Lu-doped wurtzite Al0.75Sc0.25N with Lu on 8.33% of cation sites, fully relaxed, single Al32Sc12Lu4N48 SQS by r2SCAN (remark: the same calculation in r2SCAN+rVV10 missed its lab check) → optical permittivity perpendicular to c 4.97, optical permittivity along c 5.18
H-terminated Si(110) except at the reaction site, reaction Si3H8(g) → SiH(SiH3)2* + H* (dissociative adsorption) at two bonded surface atoms (bare Si and bare Si), cell cross-section 1.25 nm² parallel to the surface by transition-state theory on r2SCAN+rVV10 (remark: this method missed its lab check on barriers) → log10 of the rate of crossing the barrier in s⁻¹ (from the gas at 1 Torr, per free site, 400 °C) 1.9, log10 of the rate of crossing the barrier in s⁻¹ (from the gas at 1 Torr, per free site, 600 °C) 1.6, log10 of the rate of crossing the barrier in s⁻¹ (from the gas at 1 Torr, per free site, 800 °C) 1.5, log10 of the rate of crossing the barrier in s⁻¹ (from the gas at 1 Torr, per free site, 1000 °C) 1.4, log10 of the rate constant of crossing the barrier in s⁻¹ (from the adsorbed state, 400 °C) 10.0, log10 of the rate constant of crossing the barrier in s⁻¹ (from the adsorbed state, 600 °C) 10.6
oxygen interstitial impurity at the Σ75 asymmetric boundary in bcc molybdenum ((3 -4 0)/(2 -11 10), 52.2° misorientation), 142 sites prescreened with a machine-learned potential, this one at rank 135 from the most stable, 0.67 solute atoms per square nanometre by r2SCAN → shortest O-Mo distance 1.92 Å, Bader charge of the O solute -1.25 e, Voronoi volume of the O solute 10.1 Å³
amorphous Al2O3 with 7.2×10¹⁴ OH/cm², dicarbonyl(cyclopentadienyl)(ethyl)ruthenium adsorbed, 1.11 nm² supercell, gas pressure 10 Pa by transition-state theory on rev-vdW-DF2//r2SCAN+rVV10 (remark: not checked against measurements; includes a surface proton's move; one patch of a glass that a learned potential made; the slab has a lower form) → log10 of the equilibrium fractional coverage by the intact molecule, ignoring reactions (250 °C) -7.6